Calculated properties

[r2SCAN+rVV10] freestanding (101)-oriented tetragonal ZrO₂ (P42/nmc) thin film with a thickness of 5 cation layers, indexed on a 3.6 × 3.6 × 5.2 Å cell, in-plane lattice relaxed, with areas as cut, bare (remark: not checked against measurements; the k-mesh can miss a band edge): ionisation energy (mean of both faces) = 7.44 eV, electron affinity (mean of both faces) = 3.11 eV, computed band gap (counting any surface states) = 4.33 eV
[r2SCAN+rVV10] free-standing HfO₂ slab (parent phase: monoclinic P21/c, orientation: (1̄11), cation layers: 2), with 4 H2O taken up on each face per 44 Å² cell (remark: the same calculation in HSE06 missed its lab check; some molecules are loosely bound and turn easily; sensitive to the arrangement of H; the k-mesh can miss a band edge): ionisation energy (from the bulk band edge, mean of both faces) = 5.36 eV
[HSE06 on r2SCAN+rVV10 geometries] a free-standing (010) film of 6 cation layers cut from monoclinic (P21/c) Hf0.5Zr0.5O2, Hf and Zr in alternate planes, with 1 × (O replaced by NH) on each face per 27 Å² cell (remark: not checked against measurements; sensitive to the arrangement of H; the k-mesh can miss a band edge): ionisation energy (mean of both faces) = 7.00 eV, electron affinity (mean of both faces) = 2.59 eV, computed band gap (counting any surface states) = 4.41 eV